Simulation summary

1. L10 NiFe (space group P4/mmm), (101) surface, 6.2 Å film: PBEsol average DOS within approximately ±0.2 eV of the Fermi level 0.941 states/eV per atom, spin polarization around the Fermi energy -65.40 %, maximum spin magnetic moment on a single atom 2.815 μB
2. CsKBr₂ (space group R-3m, No. 166): PET-MAD-S 1.6+D3(BJ) (machine-learned potential) polycrystalline shear modulus in the Voigt-Reuss-Hill approximation 7.51 GPa, Young's modulus (Voigt–Reuss–Hill average) 19.05 GPa, C11 22.30 GPa, C12 6.36 GPa, C13 11.23 GPa, C33 21.86 GPa
3. V₂HfTa₂C₅ (space group Imm2, No. 44), (010) surface plane, 8.8 Å film: PBE theoretical E_gap 0.00 eV
4. Ga₂AlAs₃ (space group Imm2, No. 44), (010) surface plane, 6.0 Å film: HSE06@PBE ionization potential 5.65 eV
5. BaSr₃F₄Cl₄ (space group I4mm, No. 107): PBE formation energy per atom -3.26 eV/atom
6. Mg2PtAg (space group P4/mmm), (110) surface, 4.4 Å film: PBEsol mean NN distance 2.715 Å, film thickness (nucleus to nucleus) 2.545 Å, min. internuclear distance 2.670 Å
7. Fe3NiSi2 (space group Amm2): PET-OMat-S (machine-learned potential) volume 11.0 Å³/atom
8. InGa4Sb5 (space group Cm), neutral Ga vacancy (site 3 of 4), 30-atom cell: r2SCAN theoretical HOMO-LUMO energy gap ΔE_HL 0.000 eV
9. AlBN₂, 2D slab: LDA ionization potential 5.49 eV
10. InGaSSe (space group R3m): PBE0@PBE theoretical E_gap 1.61 eV
11. PdNiGe (space group P4/nmm): rev-vdW-DF2 average DOS within approximately ±0.2 eV of the Fermi level 0.177 states/eV per atom
12. Te-I, (0001) surface plane, 6.0 Å film: PBE surface energy 0.19 J m-2
13. CoAuAl₃ (space group P3m1, No. 156), (11-20) surface plane, 8.2 Å film: LDA mean NN distance 2.413 Å, film thickness (nucleus to nucleus) 6.290 Å, min. internuclear distance 2.314 Å
14. Sn₃SiO₈ (space group R-3, No. 148), substitutional Sb impurity at the Sn site, 1 in 6: PBEsol (remark: doubtful: the moment doesn't fit the electron count, so bands are partly filled on this k-mesh) net magnetic moment of the simulation cell (spin only) 0.529 μB, maximum spin magnetic moment on a single atom 0.145 μB
15. SnPbSe₂ (space group P4/mmm, No. 123): PBEsol unit-cell edge length a 4.266 Å, lattice parameter c 6.028 Å
16. Th₂SbN₂ (space group I4/mmm, No. 139), substitutional Sn impurity at the Sb site, under -2% of biaxial strain in the (001) plane, 1 in 5: r2SCAN+SOC (remark: doubtful: it includes the strain energy of another functional's geometry) substitution energy E_sub 0.86 eV